Computed values

We ran rev-vdW-DF2//r²SCAN+rVV10 on the reaction hexyne → C6H9* + H* (by C-H scission; hexyne = 3-hexyne) on bare (110) face of tungsten (1.13 nm² of surface per supercell) (remark: not checked against measurements) and found that its energy change from isolated reactants to adsorbed products, surface annealed is -4.57 eV.
We ran B3LYP-D4/C-PCM on the second transition state in the aqueous cleavage of the Si-O bond of Si(OH)2F-OSi(OH)3 (a cluster model of SiO2) by HO2⁻ (keeping its O-O bond) (3 further explicit waters, etchant at 1 mol/L, associative path; at this point: Si-O breaks) and found that its d(Si–O) for the bond to the leaving group is 2.350 Å and its magnitude of the imaginary vibrational frequency is 107 cm⁻¹.